AM05 gives Co3Cu [Pm-3m, #221] a net moment of 1.30 μB/atom.